crystal & case & theory & remark & total ionization cross section at an incident electron energy of 200 eV [Å²] & total ionization cross section at an incident electron energy of 500 eV [Å²] & total ionization cross section at an incident electron energy of 1000 eV [Å²] \\
\hline
gaseous WHF5 & name: pentafluorohydridotungsten & binary-encounter-Bethe (BEB) theory on G0W0 levels//ωB97X-D3(BJ) & not checked against measurements & 9.39 & 6.24 & 3.98 \\
gaseous CoOF2 & name: difluorooxocobalt & binary-encounter-Bethe (BEB) theory on G0W0 levels//ωB97X-D3(BJ) & not checked against measurements & 6.60 & 4.57 & 2.98 \\
gaseous BH2F & name: fluoroborane & binary-encounter-Bethe (BEB) theory on G0W0 levels//ωB97X-D3(BJ) & not checked against measurements & 3.04 & 1.91 & 1.19 \\
gaseous 2-C5F8 & name: octafluoro-2-pentyne & binary-encounter-Bethe (BEB) theory on G0W0 levels//ωB97X-D3(BJ) & not checked against measurements & 15.0 & 9.94 & 6.34 \\